{"formula": "Si(100)-(2×1), with one OH and one H on each dimer, and every OH on the same side of the row", "case": "recoil ejection of Si(OH) from the surface, single trajectory, recoil energy 8.674 eV, whole Si(OH) group kicked along the outward surface normal, 3 Si–Si bonds to the surface, group's Si atom 2.04 Å below the topmost atom, 1.18 nm² cell, 0 K", "xc": "r²SCAN molecular dynamics", "gain in potential energy (at 8.67 fs) [eV]": 0.99, "gain in potential energy (at 19.17 fs) [eV]": 3.08, "gain in potential energy (at 29.67 fs) [eV]": 4.66, "gain in potential energy (at 43.17 fs) [eV]": 5.52, "gain in potential energy (at 59.67 fs) [eV]": 5.69, "gain in potential energy (at 79.17 fs) [eV]": 6.18}